Simulation summary

At the r2SCAN on HSE06 geometries level, a defect pair of a carbon dopant on an aluminum site and a magnesium dopant on an aluminum site in alpha-alumina (charge +1, spin 1/2, about C1 symmetry, nucleus: O with 2 Al at 1.82 to 1.91 Å and 1 Mg at 1.96 Å, with the most spin) (remark: in a test radical the isotropic part was over 25% off the all-electron value) shows an isotropic hyperfine parameter a for ¹⁷O of -91.2 MHz and a ¹⁷O anisotropic hfi parameter (A∥ − a)/2 of -115 MHz.

According to PBEsol on HSE06 geometries, a bismuth dopant on a titanium site in anatase (titanium dioxide) (charge 0, spin 1/2, about D2d symmetry, nucleus: O with 3 Ti at 1.88 to 2.04 Å, 4.35 Å from the atom with the most spin, mean of 4 alike) (remark: this charge is never the stable one) has an isotropic hyperfine parameter a for ¹⁷O of -4.77 MHz, a ¹⁷O anisotropic hfi parameter (A∥ − a)/2 of -2.75 MHz, an electric quadrupole interaction constant eQV_zz/h of O-17 of -0.92 MHz and a Voronoi atomic spin population ρ of 0.017 electrons.

According to PBEsol on HSE06 geometries, a chromium dopant on a zirconium site in baddeleyite (zirconia) (charge -1, spin 3/2, about C1 symmetry, nucleus: O with 3 Zr at 2.08 to 2.14 Å, 2.79 Å from the atom with the most spin) has an isotropic hyperfine parameter a for ¹⁷O of -3.44 MHz, a ¹⁷O anisotropic hfi parameter (A∥ − a)/2 of -1.02 MHz, an electric quadrupole interaction constant eQV_zz/h of O-17 of 1.71 MHz and a Voronoi atomic spin population ρ of 0.018 electrons.

According to HSE06 hybrid DFT, a defect pair of a carbon dopant on an oxygen site and a lutetium dopant on a hafnium site in m-hafnium oxide (charge +2, spin 1/2, on the O site with 3 Hf at a mean 2.08 Å, about C1 symmetry, nucleus: O with 1 C at 1.41 Å and 3 Hf at 2.22 to 2.53 Å, 1.41 Å from the atom with the most spin) has an isotropic hyperfine parameter a for ¹⁷O of -9.38 MHz, a ¹⁷O anisotropic hfi parameter (A∥ − a)/2 of -14.3 MHz, an electric quadrupole interaction constant eQV_zz/h of O-17 of -7.73 MHz, an asymmetry of the EFG tensor of 0.57, a Voronoi atomic spin population ρ of 0.087 electrons and a s contribution to the site's PAW-sphere spin magnetisation of 0.001 electrons.